Computed values

r2SCAN run on tetragonal SrPd2As2 in I4/mmm finished: magnetization M = 0.00 μB per atom
r2SCAN run on TaMoSb in P4/nmm finished: magnetization M = 0.00 μB per atom
r2SCAN+rVV10 run on orthorhombic AlV2O5 in Cmcm finished: magnetization M = 0.00 μB per atom
r2SCAN run on orthorhombic ReRuP in Pnma finished: magnetization M = 0.00 μB per atom
r2SCAN+rVV10 run on tetragonal ordered Hg0.5Zn0.5Br2 in I-4 finished: magnetization M = 0.00 μB per atom
PBEsol run on tetragonal BaMgPd in P4/nmm finished: magnetization M = 0.00 μB per atom
r2SCAN run on monoclinic Y4NiTe3 in P2/c finished: magnetization M = 0.00 μB per atom
r2SCAN run on LiSn4Se8 in F-43m finished: magnetization M = 0.00 μB per atom
r2SCAN+rVV10 run on monoclinic Ba3NiAs2Cl4 in P21/m (remark: the magnetic order is undecided) finished: magnetization M = 0.06 μB per atom
r2SCAN run on hexagonal Mg2Cu3Ge in P63/mmc finished: magnetization M = 0.00 μB per atom
r2SCAN run on rhombohedral Li3In4N4 in R3m finished: magnetization M = 0.00 μB per atom
r2SCAN run on monoclinic Ca2RuNbO6 in P21/c finished: magnetization M = 0.10 μB per atom